Relaxed structures from a DFT study of these cases:
- a regular As-As bond with added N near the interface of Al2O3 on As-terminated In0.5Ga0.5As(001)
- a regular As-As bond near the interface of Al2O3 on As-terminated In0.5Ga0.5As(001)

They can include metastable forms and reference structures, such as a clean host or a free molecule. Learned potentials proposed many of the starting structures, and made any amorphous part.

A periodic cell (Al58As56Ga24H4In24NO81, charge +3), relaxed in r2SCAN:
248
Lattice="11.849 0 0 0 11.7451 0 -0.5169 -0.4714 31.2563" pbc="T T T"
As 7.925 2.064 0.209
As 4.108 4.716 0.176
As 0.588 6.535 0.218
As 8.278 7.794 0.21
As 0.921 0.718 0.287
As 10.618 4.83 0.315
H 5.193 5.767 0.355
As 9.705 9.794 0.614
As 3.737 9.529 0.921
In 6.192 8.875 1.444
In -0.024 2.834 1.554
In 5.692 2.991 1.614
Ga 8.574 0.089 1.744
Ga 2.453 5.785 1.666
In 11.748 8.586 1.793
Ga 2.559 11.628 1.849
Ga 9.093 5.959 1.852
As 3.866 7.637 2.638
As 7.389 4.484 3.011
As 4.142 1.408 3.061
As 10.08 1.523 3.099
As 1.431 4.247 3.252
As 1.257 10.209 3.34
As 7.357 10.296 3.273
As 10.185 7.353 3.486
Ga 2.865 2.869 4.646
Ga 8.687 2.938 4.596
Ga 2.735 8.789 4.648
In 5.677 0.005 4.678
In 11.542 0.056 4.711
In 5.939 5.795 4.727
In 11.739 5.721 4.788
Ga 8.767 8.859 4.772
As 1.458 1.429 6.11
As 7.334 1.471 6.089
As 4.185 4.408 6.079
As 1.482 7.278 6.149
As 4.118 10.235 6.121
As 10.036 4.319 6.166
As 7.366 7.39 6.183
As 10.073 10.3 6.243
Ga 2.775 -0.043 7.625
Ga 8.679 0.025 7.641
In 5.787 2.938 7.623
In 11.697 2.87 7.62
Ga 2.827 5.843 7.619
In 5.73 8.832 7.646
In 11.703 8.753 7.624
Ga 8.717 5.827 7.651
As 4.171 1.449 9.07
As 10.077 1.438 9.096
As 1.437 4.383 9.054
As 7.361 4.378 9.14
As 4.207 7.271 9.067
As 10.086 7.298 9.106
As 1.414 10.237 9.097
As 7.34 10.291 9.103
Ga 2.808 2.936 10.529
Ga 2.806 8.717 10.481
In 11.636 -0.056 10.58
In 5.784 0.021 10.613
Ga 8.754 2.897 10.601
In 11.648 5.768 10.589
In 5.765 5.85 10.629
Ga 8.694 8.788 10.564
As 1.386 1.501 11.948
As 4.155 10.183 11.913
As 1.49 7.215 11.956
As 7.417 1.459 12.12
As 4.181 4.345 12.075
As 10.072 4.325 12.137
As 7.372 7.323 12.08
As 10.042 10.228 12.071
Ga 2.8 -0.016 13.242
In -0.099 8.708 13.344
Ga 2.775 5.775 13.545
In 5.712 8.782 13.5
Ga 8.75 -0.039 13.644
In -0.17 2.828 13.613
In 5.895 3.016 13.595
Ga 8.69 5.84 13.591
As 4.228 1.336 14.687
As 1.399 10.335 14.667
As 10.321 7.179 14.889
As 4.112 7.266 14.997
As 7.236 10.253 15.04
As 1.464 4.237 15.123
As 10.155 1.371 15.23
As 7.31 4.566 15.221
Ga 2.83 9.031 16.123
Ga 2.948 2.598 16.289
In 5.546 -0.081 16.423
Ga 8.706 2.995 16.537
As 7.384 8.013 16.453
In -0.033 11.453 16.55
In -0.14 5.724 16.584
Ga 9.651 8.605 16.782
In 5.424 5.9 16.867
As 1.125 7.861 17.523
H 8.382 0.346 17.732
As 2.139 0.635 17.776
As 7.302 1.409 17.789
As 4.574 3.571 17.798
N 6.322 7.672 17.874
As 3.748 10.466 17.903
As 10.002 4.514 18.254
As 11.274 9.451 18.312
H 1.796 7.601 18.859
Al 2.972 3.928 19.468
Al 6.732 7.805 19.676
O 9.587 11.404 19.67
O 1.36 4.614 19.778
O 6.8 5.85 19.791
O -0.013 1.88 19.905
Al -0.199 3.682 19.883
Al 8.561 5.699 19.947
O 6.824 9.594 19.993
Al 1.577 1.002 20.123
Al 7.423 1.708 20.229
O 8.714 7.474 20.278
O 4.477 0.315 20.393
Al 10.37 0.964 20.448
Al 8.271 10.586 20.412
O 9.117 2.26 20.507
O 2.714 2.441 20.598
O 3.764 5.119 20.598
O 6.037 2.749 20.723
Al 5.601 10.795 20.665
Al 4.446 1.929 20.814
O 7.114 0.098 20.94
Al 5.417 5.724 20.873
O 5.343 7.496 20.993
Al 2.064 5.793 21.077
O 1.141 -0.191 21.286
O 2.548 7.467 21.449
O 11.124 3.778 21.61
O 8.691 4.903 21.562
Al 9.772 8.188 21.582
O 0.315 6.319 21.654
O 11.476 8.836 21.845
O 9.042 9.808 21.807
Al 9.304 3.27 21.993
Al 4.073 8.262 22.011
O 4.705 9.97 22.023
O 10.487 0.655 22.229
O 6.189 5.1 22.398
Al 0.991 7.789 22.441
Al 0.609 10.335 22.362
O 4.349 2.625 22.521
Al 6.129 3.297 22.466
O 1.945 4.727 22.547
O 7.747 2.506 22.61
Al 0.141 4.912 22.679
Al 2.676 3.186 22.842
Al 7.874 5.835 22.895
O 9.205 7.112 22.916
O 1.875 9.333 23.063
Al 9.688 10.774 23.152
Al 11.376 1.766 23.313
O 1.204 2.364 23.318
Al 4.746 10.913 23.581
O 5.857 0.689 23.708
O 10.053 2.916 23.665
O 4.049 7.656 23.727
O 11.352 10.649 23.799
O 8.441 -0.041 23.963
Al 7.45 1.416 23.975
O 3.502 0.434 24.144
O 7.048 6.989 24.243
O 1.115 7.278 24.175
O 6.073 3.097 24.312
Al 4.609 1.861 24.435
O 8.269 4.792 24.367
O 11.399 5.091 24.373
O 6.083 9.952 24.375
O 9.009 9.379 24.478
Al 8.781 7.658 24.566
Al 2.517 8.506 24.594
O 3.185 3.216 24.654
Al 5.351 7.132 24.79
Al 9.9 4.207 24.894
O 3.725 9.888 24.878
Al 7.679 10.395 24.922
O -0.069 1.291 24.987
Al 6.627 4.584 25.099
Al 1.474 2.274 25.235
O 5.052 5.428 25.277
Al 0.685 6.072 25.42
Al -0.172 11.347 25.378
Al 2.974 11.35 25.695
O 7.893 1.59 25.77
Al 3.538 4.553 25.817
O 9.629 6.944 25.874
O 2.368 5.806 25.968
Al 5.287 9.787 25.999
O 1.309 10.625 25.954
O 2.422 1.193 26.311
O 4.935 1.817 26.25
O 0.943 3.531 26.296
O 5.307 8.032 26.343
O 9.812 3.384 26.447
O 2.198 8.329 26.378
O 10.327 -0.028 26.512
Al 9.516 1.593 26.583
O 7.094 10.217 26.575
Al 6.545 2.239 26.721
O 6.772 4.012 26.739
O 4.33 10.953 26.97
O 0.219 6.597 27.134
Al 10.311 7.643 27.312
O 11.142 9.213 27.325
O 3.544 3.736 27.427
Al 1.13 9.453 27.397
Al 3.51 1.92 27.523
Al 2.175 6.873 27.51
Al 1.086 3.506 28.022
Al 10.676 10.809 28.03
Al 5.192 7.525 28.061
O 3.851 6.407 28.235
O 8.515 8.351 28.16
Al 7.736 9.928 28.199
Al 9.672 3.627 28.301
Al 6.727 4.753 28.335
O 9.377 1.842 28.37
O 6.887 1.884 28.38
O 6.594 6.51 28.442
O 0.532 11.036 28.448
O 11.333 4.056 28.643
O 1.883 2.017 28.675
O 1.732 5.15 28.666
O 1.793 8.332 28.747
O 9.067 11.021 28.732
Al 4.749 11.082 28.719
O 8.422 4.81 28.756
O 10.215 6.681 28.816
O 4.444 1.207 28.907
Al 3.609 4.761 28.946
Al -0.071 5.784 28.938
O 4.689 8.994 28.918
O 6.562 11.011 29.031
Al 8.398 6.764 29.05
Al 8.008 0.716 29.189
O 5.419 3.982 29.214
Al 1.611 0.361 29.44
O 3.029 10.887 29.442
Al 5.676 2.239 29.655
Al 3.063 9.104 29.703
H 9.594 9.521 30.437

A periodic cell (Al58As56Ga24H4In24NO81, net moment 1 μB), relaxed in r2SCAN:
248
Lattice="11.849 0 0 0 11.7451 0 -0.5169 -0.4714 31.2563" pbc="T T T"
As 0.928 0.731 0.224
As 7.947 2.079 0.246
As 4.13 4.7 0.197
As 8.116 7.733 0.258
As 10.64 4.816 0.397
H 5.238 5.721 0.402
As 0.661 6.486 0.497
As 3.468 9.344 0.631
As 9.601 9.693 0.641
In 11.798 2.743 1.568
In 5.788 8.71 1.558
Ga 2.645 11.455 1.605
Ga 8.523 -0.003 1.745
In 5.716 2.928 1.686
Ga 2.618 5.699 1.901
Ga 9.001 5.923 1.857
In 11.687 8.594 1.889
As 4.105 1.286 3.013
As 10.083 1.371 3.113
As 7.383 4.403 3.113
As 4.181 7.174 3.18
As 7.256 10.159 3.206
As 1.417 4.098 3.298
As 1.392 10.117 3.305
As 10.132 7.266 3.514
Ga 8.686 2.814 4.577
In 5.659 11.645 4.639
Ga 2.847 2.704 4.675
In 5.71 5.701 4.694
Ga 2.805 8.62 4.675
In 11.585 11.601 4.673
In 11.718 5.625 4.778
Ga 8.649 8.732 4.768
As 1.425 1.272 6.127
As 7.324 1.34 6.08
As 4.132 10.127 6.138
As 4.168 4.179 6.164
As 10.024 4.207 6.157
As 1.456 7.162 6.168
As 7.285 7.207 6.162
As 10.037 10.157 6.204
Ga 8.668 -0.113 7.603
In 5.763 2.744 7.647
In 11.677 2.754 7.597
Ga 2.792 5.672 7.603
Ga 8.673 5.727 7.597
In 11.664 8.631 7.616
In 5.711 8.671 7.648
Ga 2.771 11.563 7.617
As 4.142 1.28 9.104
As 10.068 1.302 9.065
As 1.409 4.239 9.074
As 7.332 4.261 9.089
As 4.136 7.133 9.073
As 10.041 7.173 9.081
As 1.427 10.093 9.082
As 7.32 10.159 9.081
In -0.16 -0.158 10.524
Ga 2.778 2.778 10.542
Ga 8.725 2.791 10.508
In 11.624 5.676 10.548
Ga 2.771 8.582 10.534
Ga 8.675 8.675 10.536
In 5.748 -0.159 10.611
In 5.698 5.679 10.584
As 1.396 1.35 12.004
As 7.366 1.388 12.011
As 10.073 4.171 12.041
As 1.381 7.129 12.001
As 7.288 7.189 11.995
As 4.162 10.022 11.989
As 10.097 10.13 11.975
As 4.126 4.191 12.089
Ga 2.778 11.538 13.329
Ga 8.826 -0.026 13.401
Ga 8.625 5.655 13.382
Ga 2.7 5.661 13.509
In -0.209 8.61 13.459
In -0.158 2.768 13.604
In 5.775 2.764 13.597
In 5.715 8.594 13.584
As 7.54 10.174 14.733
As 9.99 7.056 14.816
As 1.32 10.244 14.795
As 4.168 1.113 14.862
As 3.952 7.159 14.985
As 10.107 1.333 15.133
As 1.42 4.198 15.148
As 7.27 4.407 15.06
Ga 8.85 8.716 16.231
Ga 2.574 8.799 16.312
In 5.837 11.375 16.264
Ga 2.818 2.474 16.443
Ga 8.641 2.898 16.448
In 11.474 5.672 16.46
In -0.139 -0.245 16.632
In 5.518 5.801 16.608
N 5.538 9.512 17.268
As 0.556 7.894 17.5
As 6.72 8.081 17.481
H 8.47 0.328 17.764
As 2.088 0.556 17.803
As 7.314 1.31 17.781
As 4.572 3.534 17.771
As 10.551 9.448 17.907
As 3.98 9.299 18.248
As 9.929 4.478 18.254
H 0.972 7.666 18.939
Al 2.992 3.991 19.425
O 1.389 4.7 19.743
O 9.617 -0.214 19.751
O 6.85 5.962 19.781
Al -0.186 3.784 19.86
Al 6.901 7.906 19.918
O -0.008 1.998 19.974
Al 8.605 5.746 19.96
Al 1.561 1.089 20.088
Al 7.472 1.767 20.207
O 6.903 9.684 20.175
O 4.575 0.403 20.282
O 8.749 7.521 20.409
Al 10.403 1.082 20.511
O 9.134 2.362 20.531
O 3.81 5.205 20.546
Al 8.338 10.696 20.512
O 2.735 2.526 20.633
Al 4.504 2.024 20.711
O 6.115 2.836 20.698
Al 5.659 10.899 20.718
Al 5.463 5.796 20.864
O 7.166 0.207 21.017
Al 2.121 5.88 21.033
O 5.469 7.559 21.117
O 1.14 -0.081 21.297
O 2.628 7.553 21.414
O 11.13 3.912 21.586
O 8.716 4.994 21.588
O 0.378 6.428 21.597
Al 9.844 8.27 21.66
O -0.309 8.929 21.844
O 9.118 9.891 21.88
Al 9.328 3.366 22.016
Al 4.134 8.367 22.005
O 4.733 10.09 22.047
O 10.497 0.764 22.288
O 6.23 5.167 22.387
Al 1.078 7.887 22.391
Al 0.649 10.436 22.378
O 4.409 2.691 22.471
Al 6.171 3.366 22.453
O 1.98 4.793 22.488
Al 0.18 5.025 22.626
O 7.791 2.592 22.652
Al 2.709 3.227 22.73
Al 7.912 5.936 22.913
O 9.291 7.186 22.988
O 1.934 9.432 23.037
Al 9.73 10.874 23.219
Al 11.407 1.873 23.342
O 1.236 2.451 23.303
Al 4.788 11.012 23.61
O 5.886 0.779 23.747
O 10.099 3.033 23.674
O 4.099 7.758 23.714
O 11.405 10.751 23.826
O 8.471 0.048 24.018
Al 7.472 1.506 24.01
O 3.529 0.548 24.127
O 1.231 7.327 24.09
O 7.088 7.096 24.218
O 6.099 3.188 24.303
O 11.441 5.2 24.315
Al 4.633 1.975 24.433
O 8.305 4.886 24.377
O 6.134 10.043 24.387
O 9.055 9.462 24.53
O 3.222 3.324 24.606
Al 8.81 7.739 24.623
Al 2.582 8.596 24.564
Al 5.392 7.216 24.776
Al 9.952 4.328 24.901
O 3.765 9.998 24.863
O -0.035 1.423 25.017
Al 7.719 10.473 24.974
Al 6.675 4.651 25.107
Al 1.526 2.414 25.206
O 5.115 5.51 25.262
Al 0.819 6.105 25.319
Al -0.135 -0.265 25.404
Al 3.016 -0.269 25.681
O 7.893 1.69 25.805
Al 3.604 4.639 25.802
O 2.479 5.923 25.935
O 1.354 10.762 25.938
O 9.57 6.983 25.958
Al 5.321 9.872 26.006
O 0.98 3.711 26.234
O 2.454 1.329 26.288
O 4.939 1.996 26.26
O 5.33 8.112 26.314
O 2.237 8.457 26.322
O 9.856 3.479 26.446
O 10.312 0.054 26.484
Al 9.526 1.687 26.597
O 7.114 10.274 26.609
Al 6.554 2.347 26.769
O 6.817 4.111 26.752
O 0.299 6.725 26.904
O 4.417 11.141 26.886
Al 10.588 7.563 27.244
O 11.146 9.264 27.265
Al 1.139 9.571 27.343
O 3.512 3.876 27.446
Al 3.502 2.057 27.539
Al 2.149 6.998 27.475
Al 1.106 3.675 27.973
Al 5.211 7.634 28.046
Al 10.625 10.837 27.994
O 3.839 6.543 28.247
Al 9.695 3.723 28.304
Al 6.759 4.864 28.346
Al 7.693 10.031 28.273
O 9.38 1.948 28.368
O 6.899 2.038 28.434
O 6.595 6.599 28.42
O 8.412 8.478 28.377
O 0.467 11.145 28.373
O 1.852 2.15 28.62
O 11.356 4.119 28.679
O 1.686 5.312 28.696
O 1.774 8.46 28.662
O 9.052 11.129 28.73
Al 4.752 11.239 28.652
O 8.467 4.928 28.759
O 10.347 6.77 28.836
O 4.706 9.175 28.777
O 4.454 1.358 28.904
Al 3.621 4.907 28.974
O 6.546 11.187 29.022
Al 8.445 6.871 29.099
Al 8.002 0.822 29.212
O 5.426 4.116 29.214
O 2.978 11.053 29.189
Al -0.08 5.746 29.347
Al 1.553 0.474 29.352
Al 3.062 9.288 29.584
Al 5.669 2.375 29.709
H 9.518 9.42 30.47

A periodic cell (Al58As56Ga24H4In24NO81, net moment 1 μB), relaxed in r2SCAN:
248
Lattice="11.849 0 0 0 11.7451 0 -0.5169 -0.4714 31.2563" pbc="T T T"
As 0.931 0.725 0.234
As 7.947 2.046 0.242
As 4.108 4.707 0.194
As 8.108 7.702 0.258
As 10.637 4.816 0.404
H 5.23 5.719 0.376
As 0.663 6.494 0.508
As 3.478 9.347 0.629
As 9.598 9.676 0.64
In 11.801 2.747 1.576
In 5.802 8.709 1.559
Ga 2.661 11.461 1.609
Ga 8.548 -0.008 1.737
In 5.727 2.929 1.652
Ga 2.623 5.721 1.907
Ga 8.999 5.916 1.866
In 11.693 8.611 1.884
As 4.12 1.302 3.018
As 10.095 1.374 3.13
As 7.386 4.394 3.118
As 4.197 7.189 3.194
As 7.271 10.162 3.216
As 1.427 4.11 3.306
As 1.406 10.125 3.312
As 10.145 7.271 3.516
Ga 8.705 2.823 4.59
In 5.675 11.662 4.645
Ga 2.865 2.72 4.685
In 5.736 5.718 4.703
Ga 2.825 8.64 4.688
In 11.609 11.617 4.686
In 11.729 5.636 4.79
Ga 8.665 8.739 4.776
As 7.336 1.358 6.104
As 1.445 1.29 6.151
As 4.19 4.2 6.182
As 10.04 4.216 6.183
As 1.474 7.179 6.183
As 7.321 7.21 6.19
As 4.141 10.158 6.161
As 10.049 10.176 6.22
Ga 8.687 -0.085 7.627
In 11.7 2.771 7.616
Ga 2.823 5.702 7.618
Ga 8.705 5.729 7.643
In 11.671 8.641 7.622
In 5.757 8.716 7.636
In 5.792 2.78 7.673
Ga 2.782 11.591 7.654
As 4.172 1.317 9.136
As 10.075 1.342 9.108
As 1.43 4.271 9.09
As 4.201 7.171 9.069
As 10.075 7.183 9.131
As 1.399 10.12 9.111
As 7.354 10.186 9.119
As 7.364 4.267 9.165
Ga 2.817 2.838 10.55
Ga 2.803 8.61 10.481
In 5.801 -0.098 10.637
In 11.64 -0.149 10.578
Ga 8.754 2.8 10.613
In 11.647 5.67 10.599
In 5.764 5.757 10.623
Ga 8.71 8.693 10.569
As 4.146 10.082 11.936
As 1.386 1.405 11.973
As 1.495 7.116 11.978
As 4.182 4.264 12.103
As 7.367 7.241 12.093
As 10.051 10.14 12.091
As 7.423 1.363 12.151
As 10.072 4.233 12.165
Ga 2.81 -0.098 13.264
In -0.064 8.647 13.343
In 5.702 8.691 13.514
In -0.168 2.734 13.633
In 5.909 2.946 13.598
Ga 2.784 5.697 13.566
Ga 8.691 5.769 13.592
Ga 8.777 -0.118 13.658
As 4.238 1.271 14.713
As 1.422 10.259 14.713
As 10.342 7.118 14.881
As 4.109 7.193 15.04
As 1.472 4.15 15.148
As 7.219 10.192 15.053
As 7.313 4.509 15.233
As 10.16 1.292 15.272
Ga 2.86 8.973 16.174
Ga 2.957 2.526 16.319
As 7.401 7.991 16.445
In 5.553 -0.135 16.455
Ga 8.735 2.966 16.537
In -0.124 5.67 16.57
In -0.018 11.386 16.583
Ga 9.682 8.522 16.781
In 5.48 5.865 16.881
As 1.141 7.793 17.551
H 8.384 0.325 17.759
As 2.153 0.581 17.818
As 7.307 1.392 17.794
As 4.583 3.528 17.825
N 6.319 7.695 17.871
As 3.767 10.421 17.966
As 9.99 4.542 18.266
As 11.283 9.37 18.336
H 1.805 7.518 18.888
Al 2.974 3.963 19.451
O 1.369 4.656 19.744
Al 6.75 7.855 19.659
O 9.621 11.44 19.683
O 6.82 5.884 19.778
O -0.001 1.927 19.891
Al -0.195 3.73 19.86
Al 8.579 5.746 19.952
O 6.847 9.648 19.974
Al 1.583 1.048 20.134
Al 7.439 1.749 20.222
O 8.713 7.524 20.294
O 4.505 0.396 20.385
Al 8.29 10.636 20.413
Al 10.388 1.013 20.456
O 9.128 2.304 20.504
O 2.706 2.492 20.606
O 3.777 5.176 20.558
Al 5.612 10.854 20.633
O 6.078 2.813 20.711
Al 4.468 2.02 20.767
O 7.131 0.144 20.941
Al 5.434 5.774 20.853
Al 2.082 5.854 21.029
O 5.366 7.547 20.964
O 1.126 -0.129 21.299
O 2.578 7.532 21.394
O 11.129 3.833 21.583
O 8.708 4.96 21.569
O 0.335 6.388 21.578
Al 9.778 8.245 21.592
O 11.48 8.896 21.845
O 9.048 9.864 21.817
Al 9.312 3.321 21.991
Al 4.101 8.327 21.974
O 4.726 10.035 21.997
O 10.492 0.725 22.235
O 6.203 5.162 22.378
Al 1.024 7.855 22.378
Al 0.599 10.397 22.377
O 4.367 2.716 22.483
Al 6.147 3.359 22.456
O 1.947 4.782 22.495
O 7.763 2.558 22.612
Al 0.144 4.99 22.616
Al 2.685 3.244 22.813
Al 7.887 5.902 22.896
O 9.234 7.17 22.931
O 1.887 9.396 23.024
Al 9.676 10.822 23.179
Al 11.38 1.833 23.319
O 1.209 2.431 23.308
Al 4.763 10.988 23.563
O 5.858 0.768 23.706
O 10.062 2.986 23.657
O 4.081 7.716 23.678
O 11.35 10.72 23.807
O 8.444 0.033 23.983
Al 7.444 1.49 23.995
O 3.509 0.524 24.106
O 1.198 7.289 24.069
O 7.06 7.066 24.2
O 6.091 3.164 24.293
O 11.402 5.164 24.299
Al 4.614 1.945 24.436
O 8.281 4.856 24.361
O 6.106 10.036 24.358
Al 2.549 8.563 24.545
O 9.013 9.444 24.47
O 3.198 3.306 24.625
Al 8.779 7.721 24.583
Al 5.365 7.182 24.759
O 3.735 9.967 24.823
Al 9.922 4.281 24.887
Al 7.69 10.462 24.949
O -0.07 1.378 24.996
Al 6.657 4.626 25.112
Al 1.475 2.372 25.22
O 5.092 5.479 25.256
Al 0.781 6.077 25.305
Al -0.181 -0.309 25.389
Al 2.988 -0.303 25.657
O 7.856 1.653 25.796
Al 3.58 4.62 25.817
O 2.442 5.893 25.918
O 9.548 6.982 25.921
O 1.321 10.733 25.913
Al 5.294 9.846 25.976
O 0.933 3.676 26.232
O 2.431 1.295 26.274
O 4.916 1.972 26.252
O 5.298 8.087 26.288
O 2.209 8.43 26.303
O 9.822 3.442 26.434
O 10.273 0.02 26.472
Al 9.488 1.651 26.594
O 7.093 10.239 26.582
Al 6.527 2.316 26.779
O 6.796 4.079 26.751
O 0.264 6.708 26.877
O 4.389 11.109 26.857
Al 10.553 7.541 27.23
O 11.118 9.242 27.248
Al 1.112 9.548 27.331
O 3.474 3.848 27.446
Al 3.466 2.029 27.538
Al 2.108 6.971 27.465
Al 1.072 3.653 27.972
Al 5.178 7.607 28.025
Al 10.596 10.81 27.989
O 3.805 6.515 28.219
Al 9.662 3.691 28.301
Al 6.73 4.839 28.348
Al 7.668 9.999 28.252
O 9.348 1.916 28.359
O 6.869 2.012 28.442
O 6.564 6.575 28.402
O 8.392 8.445 28.352
O 0.438 11.124 28.36
O 1.821 2.123 28.606
O 1.746 8.436 28.646
Al 4.723 11.208 28.63
O 11.322 4.089 28.677
O 1.646 5.294 28.684
O 9.021 11.098 28.718
O 8.439 4.901 28.751
O 10.32 6.741 28.821
O 4.675 9.148 28.753
O 4.429 1.327 28.89
Al 3.588 4.889 28.975
O 6.517 11.154 28.994
Al 8.42 6.846 29.098
Al 7.969 0.787 29.216
O 5.39 4.091 29.199
O 2.946 11.024 29.159
Al 1.525 0.448 29.347
Al -0.122 5.712 29.369
Al 3.036 9.263 29.573
Al 5.632 2.352 29.72
H 9.526 9.404 30.471

A periodic cell (Al58As56Ga24H4In24NO81, charge +1), relaxed in r2SCAN:
248
Lattice="11.849 0 0 0 11.7451 0 -0.5169 -0.4714 31.2563" pbc="T T T"
As 0.918 0.729 0.237
As 7.932 2.061 0.239
As 4.134 4.72 0.221
As 8.115 7.741 0.27
As 10.662 4.857 0.42
H 5.245 5.745 0.392
As 0.684 6.522 0.51
As 3.47 9.354 0.638
As 9.602 9.702 0.646
In 11.813 2.765 1.568
In 5.798 8.73 1.559
Ga 2.654 11.473 1.605
In 5.73 2.954 1.696
Ga 8.526 0.007 1.759
Ga 2.634 5.732 1.924
Ga 9.015 5.952 1.877
In 11.7 8.628 1.896
As 4.113 1.314 3.019
As 10.094 1.396 3.12
As 7.403 4.426 3.127
As 4.203 7.208 3.202
As 7.259 10.174 3.227
As 1.43 4.121 3.31
As 1.409 10.146 3.317
As 10.153 7.296 3.529
In 5.668 -0.063 4.646
Ga 8.708 2.842 4.589
Ga 2.867 2.735 4.686
In 5.742 5.738 4.708
Ga 2.825 8.659 4.688
In 11.605 11.636 4.68
In 11.738 5.653 4.787
Ga 8.67 8.759 4.781
As 1.444 1.306 6.149
As 7.339 1.374 6.092
As 4.196 4.215 6.174
As 10.047 4.235 6.18
As 1.479 7.195 6.176
As 7.326 7.229 6.194
As 4.138 10.179 6.162
As 10.055 10.194 6.216
Ga 8.689 -0.069 7.609
In 11.702 2.787 7.617
Ga 2.832 5.72 7.602
Ga 8.711 5.746 7.64
In 5.756 8.738 7.633
In 11.681 8.659 7.61
In 5.794 2.79 7.658
Ga 2.778 11.608 7.656
As 4.178 1.334 9.131
As 10.074 1.344 9.089
As 1.445 4.289 9.072
As 7.371 4.27 9.144
As 4.193 7.197 9.053
As 10.089 7.206 9.123
As 1.4 10.134 9.11
As 7.356 10.21 9.107
Ga 2.819 2.856 10.54
Ga 2.811 8.636 10.485
Ga 8.712 8.72 10.549
In 5.807 -0.081 10.634
In 11.632 -0.14 10.569
Ga 8.759 2.796 10.589
In -0.171 5.696 10.581
In 5.767 5.772 10.574
As 1.385 1.413 11.942
As 4.174 10.095 11.938
As 1.502 7.144 11.985
As 7.385 7.236 12.04
As 10.109 4.216 12.102
As 4.188 4.308 12.069
As 10.038 10.159 12.095
As 7.425 1.382 12.152
Ga 2.805 -0.085 13.239
In -0.088 8.652 13.35
Ga 8.723 5.734 13.482
In 5.683 8.605 13.473
In -0.158 2.732 13.612
In 5.898 2.988 13.576
Ga 2.796 5.716 13.572
Ga 8.752 -0.109 13.675
As 4.161 1.382 14.656
As 1.413 10.277 14.677
As 10.341 7.018 14.833
As 7.073 10.236 14.984
As 1.458 4.177 15.104
As 4.142 7.201 15.05
As 7.383 4.54 15.165
As 10.159 1.309 15.255
Ga 2.89 9.02 16.126
Ga 2.986 2.656 16.312
In 5.493 0.021 16.378
Ga 8.744 2.994 16.541
In -0.08 5.676 16.578
Ga 9.686 8.448 16.615
In -0.023 11.383 16.566
In 5.79 6.079 16.811
As 7.543 9.272 17.247
As 1.203 7.799 17.502
H 8.352 0.379 17.734
As 4.632 3.74 17.73
As 2.14 0.638 17.755
As 7.284 1.456 17.77
N 6.578 7.808 17.846
As 3.767 10.495 17.896
As 10.013 4.543 18.247
As 11.274 9.298 18.216
H 1.857 7.528 18.842
Al 3.009 3.969 19.405
O 1.384 4.643 19.735
Al 6.758 7.839 19.699
O 9.62 11.44 19.661
O 6.807 5.893 19.755
O -0.004 1.918 19.877
Al -0.174 3.717 19.857
Al 8.574 5.743 19.938
Al 1.584 1.036 20.089
O 6.822 9.6 20.124
Al 7.423 1.754 20.213
O 8.726 7.505 20.31
O 4.508 0.351 20.408
Al 10.38 1.011 20.44
Al 8.295 10.618 20.387
O 9.117 2.306 20.487
O 2.739 2.463 20.483
O 3.776 5.149 20.573
O 6.037 2.787 20.716
Al 5.631 10.841 20.714
Al 4.441 1.971 20.808
Al 5.425 5.753 20.847
O 7.147 0.144 20.919
Al 2.084 5.831 21.027
O 5.349 7.521 20.973
O 1.139 -0.136 21.272
O 2.576 7.51 21.399
O 11.131 3.823 21.576
O 8.701 4.952 21.553
O 0.33 6.376 21.573
Al 9.788 8.236 21.601
O -0.358 8.886 21.831
O 9.07 9.862 21.8
Al 9.306 3.312 21.979
Al 4.092 8.305 21.99
O 4.707 10.015 22.038
O 10.491 0.731 22.224
O 6.203 5.146 22.368
Al 1.026 7.842 22.376
Al 0.613 10.39 22.355
O 4.326 2.702 22.499
Al 6.13 3.346 22.456
O 1.935 4.78 22.509
O 7.752 2.553 22.602
Al 0.131 4.987 22.617
Al 2.684 3.275 22.901
Al 7.886 5.893 22.89
O 9.24 7.155 22.938
O 1.892 9.386 23.022
Al 9.683 10.827 23.157
Al 11.379 1.832 23.316
O 1.216 2.422 23.335
O 10.058 2.984 23.648
Al 4.749 10.973 23.59
O 5.851 0.762 23.691
O 4.072 7.701 23.696
O 11.357 10.72 23.785
O 8.444 0.021 23.973
Al 7.444 1.475 23.98
O 3.507 0.512 24.134
O 1.191 7.284 24.073
O 7.056 7.056 24.198
O 6.076 3.158 24.292
O 11.401 5.154 24.306
O 8.275 4.845 24.356
O 6.105 10.036 24.376
Al 4.613 1.93 24.45
O 9.017 9.433 24.466
Al 8.779 7.711 24.584
Al 2.544 8.554 24.551
O 3.201 3.303 24.668
Al 5.366 7.178 24.77
O 3.731 9.952 24.845
Al 9.916 4.275 24.881
O -0.093 1.369 25.001
Al 7.7 10.451 24.952
Al 6.653 4.62 25.11
Al 1.454 2.349 25.251
O 5.091 5.476 25.272
Al 0.773 6.078 25.312
Al -0.19 -0.328 25.377
Al 2.983 -0.32 25.678
O 7.861 1.646 25.781
Al 3.586 4.622 25.847
O 2.429 5.877 25.935
O 9.541 6.97 25.927
O 1.31 10.72 25.916
Al 5.301 9.838 25.993
O 2.423 1.278 26.298
O 4.918 1.955 26.262
O 0.922 3.651 26.261
O 5.307 8.078 26.304
O 2.2 8.416 26.31
O 9.818 3.436 26.428
O 10.266 -0.002 26.468
Al 9.496 1.639 26.579
O 7.103 10.237 26.59
Al 6.534 2.305 26.767
O 6.795 4.071 26.751
O 0.258 6.693 26.894
O 4.39 11.096 26.875
Al 10.545 7.53 27.236
O 11.114 9.228 27.257
Al 1.105 9.533 27.334
Al 3.469 2.017 27.549
O 3.485 3.837 27.467
Al 2.103 6.96 27.474
Al 1.064 3.636 27.997
Al 5.179 7.595 28.039
Al 10.596 10.8 27.987
O 3.805 6.5 28.231
O 9.353 1.904 28.349
Al 9.66 3.682 28.284
Al 7.672 9.99 28.258
O 6.877 1.995 28.429
Al 6.73 4.824 28.351
O 6.563 6.56 28.427
O 8.39 8.435 28.36
O 0.436 11.111 28.368
O 1.826 2.113 28.628
Al 4.725 11.195 28.645
O 11.312 4.078 28.693
O 1.646 5.273 28.707
O 1.744 8.425 28.655
O 9.027 11.088 28.729
O 8.438 4.884 28.762
O 10.312 6.732 28.831
O 4.675 9.134 28.771
O 4.431 1.315 28.903
Al 3.587 4.876 28.99
O 6.522 11.144 29.007
Al 8.417 6.837 29.103
Al 7.978 0.778 29.206
O 5.4 4.071 29.218
O 2.946 11.016 29.174
Al 1.523 0.436 29.35
Al -0.129 5.704 29.372
Al 3.032 9.254 29.578
Al 5.649 2.331 29.705
H 9.514 9.431 30.474
